DFT results

crystal	symmetry	method	particle elongation (Gibbs–Wulff construction)	flatness of the equilibrium crystal shape	fraction of the Wulff shape covered by the predominant {hkl} family [%]	surface energy weighted by Wulff facet area fractions [J m⁻²]	E_form (5 nm NP) [eV/atom]	Wulff crystal sphericity
YMoN₂	Pnma, No. 62	DFT (r2SCAN)	1.07	1.03	24	1.872	-1.135	0.95